Computed values

With PBE0, we obtain for GeSi2 [P-3m1, no. 164] (ε_biax = +3.6% in the (0001) plane, all other strains zero) a calculated band-gap energy of 1.62 eV. With HSE06@PBE, we obtain for PbZrO3 [P4mm] (+1% biaxial strain in the (001) plane) a calculated band-gap energy of 3.15 eV. With PBE, we obtain for TiNiSi2 [P4/mmm] (+2% biaxial strain in the (001) plane, other dimensions held) a calculated band-gap energy of 0.00 eV. With r2SCAN, we obtain for ThCr2Si2-type Co2LaP2 [I4/mmm, no. 139] (spin-paired calculation) a calculated band-gap energy of 0.00 eV. Experiment gives Co2LaP2 (I4/mmm) a band gap of 0 eV (a metal, no gap). Calculations on BiSbSeTe2 [R3m, no. 160] with HSE06 yield a calculated band-gap energy of 0.23 eV. Calculations on Hg2Li4NiSn [R3m, no. 160] (uniaxially strained by -0.8% along [0001]) with PBEsol yield a calculated band-gap energy of 0.00 eV. With HSE06@PBE, we obtain for cerussite (CO3Pb) [Pnma, no. 62] a calculated band-gap energy of 4.85 eV. Measurements on it find a band gap of 4.4 eV. With PBE, we obtain for Cu7InO4 [P2/m, no. 10] (+3% strain along the [001] axis, no transverse cell relaxation) a calculated band-gap energy of 0.35 eV. Calculations on a two-dimensional structure of C (ΔL/L_0 = +2% along the in-plane direction orthogonal to a shortest lattice vector, other dimensions clamped) with PBEsol yield a calculated band-gap energy of 0.00 eV. Calculations on AlB2-type B2Y [P6/mmm, no. 191] ((0001) in-plane biaxial strain of +2.4%) with WC yield a calculated band-gap energy of 0.00 eV. Experimentally, unstrained B2Y (P6/mmm) has a band gap of 0 eV (metallic, no gap). Calculations on Rb5PI2 [P4/mmm] with PBE0@PBE yield a calculated band-gap energy of 1.80 eV. With PBEsol, we obtain for AlBiO6Pb2 [Fm-3m, no. 225] (at 4 GPa) (remark: doubtful) a calculated band-gap energy of 0.31 eV. With r2SCAN0, we obtain for O9Pb3SnTi2 [Pm, no. 6] ((001) in-plane biaxial strain of +0.75%) a calculated band-gap energy of 4.51 eV. Calculations on AgAlTe2 [P-3m1, no. 164] (ε_biax = +3% in the (0001) plane, all other strains zero) with PBE yield a calculated band-gap energy of 0.00 eV. When unstrained AgAlTe2 (I-42d) is measured, the band gap is 2.27 eV. With PBE, we obtain for H2KO2Tl [Amm2, no. 38] (at 6 GPa) a calculated band-gap energy of 1.99 eV. With PBE, we obtain for CsF6TiTl [P3m1, no. 156] (-3% strain along the [11-20] axis, no transverse cell relaxation) a calculated band-gap energy of 3.97 eV.